Computed values

formula, space group, functional, remark, mean distance from the Fe site to its 10 nearest neighbours [Å]
Pt10FeNi, #10, r²SCAN, not the ground state, 2.676